r2SCAN+U run on LaCrTeO6 in P-31c, (10-13) surface (remark: may be polar) finished: surface energy γ = 1.26 J/m^2
r2SCAN run on ScCoSn in Pnma, orthorhombic, (101) slab finished: surface energy γ = 1.16 J/m^2
r2SCAN run on Y₃CBi in Pm3̄m, cubic, (100) slab finished: surface energy γ = 0.78 J/m^2
r2SCAN run on HfNi₂Si₂ in I4/mmm, tetragonal, (116) slab, spin polarisation off finished: surface energy γ = 2.02 J/m^2
r2SCAN run on UNi₄Zn in F4̄3m, cubic, (100) slab finished: surface energy γ = 1.94 J/m^2
r2SCAN run on Y₂Rh₂Zn in Immm, orthorhombic, (001) slab finished: surface energy γ = 1.30 J/m^2
r2SCAN run on Co₈PdGe₈Te₇ in P1, triclinic, (010) slab, spin polarisation off (remark: may be polar) finished: surface energy γ = 0.82 J/m^2
r2SCAN+rVV10 run on boron subarsenide (B₆As), (101̄4) slab (remark: may be polar) finished: surface energy γ = 2.97 J/m^2
r2SCAN run on SrB₄S₇ in Pmn2₁, orthorhombic, (110) slab finished: surface energy γ = 0.47 J/m^2
r2SCAN run on CdZr₄N₃ in P6₃/mmc, hexagonal, (101̄0) slab finished: surface energy γ = 1.81 J/m^2
r2SCAN+rVV10 run on Th5Tc3 in P63/mcm, (11-22) surface finished: surface energy γ = 1.38 J/m^2
r2SCAN run on Sr₃Cu₄Ge₄ in Immm, orthorhombic, (114) slab finished: surface energy γ = 0.84 J/m^2
r2SCAN+rVV10 run on SnSe₃ in Cmcm, orthorhombic, (100) slab (remark: perhaps lowered by a distortion) finished: surface energy γ = 0.20 J/m^2
r2SCAN run on CaPtAl₆ in P4/mmm, tetragonal, (103) slab finished: surface energy γ = 1.21 J/m^2
r2SCAN+rVV10 run on PbPo2 in I4/mcm, (103) surface finished: surface energy γ = 0.40 J/m^2
r2SCAN+rVV10 run on Rb₄SnO₃ in Pbca, orthorhombic, (010) slab finished: surface energy γ = 0.29 J/m^2
r2SCAN+rVV10 run on Hf₄RhCu in Cmmm, orthorhombic, (100) slab finished: surface energy γ = 2.26 J/m^2
r2SCAN run on Y2InSn3 in Cmmm, (130) surface finished: surface energy γ = 0.80 J/m^2
r2SCAN+rVV10 run on WGa₁₅Ge₄Sb₈Te₄ in Cm, monoclinic, (111) slab finished: surface energy γ = 0.70 J/m^2
r2SCAN run on Hf₂ZrN in C2/c, monoclinic, (100) slab finished: surface energy γ = 2.09 J/m^2
r2SCAN run on TiCu₂P in I4₁/amd, tetragonal, (001) slab finished: surface energy γ = 1.42 J/m^2
r2SCAN+rVV10 run on ZnInSbTe in R3m, (11-20) surface finished: surface energy γ = 0.46 J/m^2
r2SCAN+rVV10 run on Ag₃Sn₄Se₈ in C2/m, monoclinic, (110) slab finished: surface energy γ = 0.44 J/m^2
r2SCAN run on KSnO(AsO₄) in Pna2₁, orthorhombic, (011) slab finished: surface energy γ = 0.85 J/m^2
r2SCAN run on Gd₇LuGa₈O₂₄ in Cm, monoclinic, (121̄) slab finished: surface energy γ = 1.41 J/m^2
r2SCAN run on Ti₃Tc₂Pd in P3̄m1, trigonal, (011̄2) slab finished: surface energy γ = 2.56 J/m^2
r2SCAN run on PbHg₇Zn₈S₁₆ in P1, triclinic, (011) slab finished: surface energy γ = 0.33 J/m^2
r2SCAN run on Ni6GaSi in P4/mmm, (113) surface finished: surface energy γ = 2.16 J/m^2
r2SCAN run on Co₅Ir₃ in C2/c, monoclinic, (110) slab finished: surface energy γ = 2.57 J/m^2
r2SCAN+rVV10 run on Zn3TeS2 in I-4m2, (110) surface finished: surface energy γ = 0.65 J/m^2
r2SCAN run on Pd9ZnSb2 in P4/mmm, (112) surface finished: surface energy γ = 1.31 J/m^2
r2SCAN+rVV10 run on K₃GdBr₆ in C2, monoclinic, (221̄) slab finished: surface energy γ = 0.22 J/m^2